Simulation summary

| formula | case | theory | remark | integrated spin density in charge state +1 [μB] | closest Si–Si distance across the vacancy at charge +1 [Å] | peak single-atom spin from Hirshfeld population analysis, on Si, in the +1 charge state [μB] |
|---|---|---|---|---|---|---|
| near-interface V_O, SiO2 on Si-strained Si0.5Ge0.5(001) | 4.5 Å from interface 2 in a-SiO2, coordinated by 2 Si | HSE06 | one site in one model | 1 | 4.46 | 0.69 |